1. AsAuC2Ti4 in #187, uniaxially strained by +1.5% along [11-20]: DFT (r2SCAN) average lateral strain -0.468 %